Simulation summary

According to transition-state theory on rev-vdW-DF2//r²SCAN+rVV10 (no better than guessing on published processes), the initial uptake of MoCl5 after the inhibitor (dimethylamino)trimethylsilane (100 Pa; a layer with a one-molecule gap in each cell wherever it stays, which leaves SiOCH with none) on pristine Mo(110) against a methylated amorphous SiO2 model of SiOCH bearing 2.8 Si-CH3 and 1.4 OH groups per nm² (precursor gas at 10 Pa) (remark: this method missed its lab check on sticking probabilities; first steps on ideal surfaces, not a film's selectivity; one patch of a glass that a learned potential made; the slab may have a lower form; this approach missed its lab check on selectivity; uptake on Mo(110) may be too high) has a log10 of the ratio of the uptake rate on Mo(110) to that on SiOCH at 250 °C of 4.2, a log10 of the ratio of the uptake rate on Mo(110) to that on SiOCH at 400 °C of 4.3 and a log10 of the ratio of the uptake rate on Mo(110) to that on SiOCH at 550 °C of 4.4.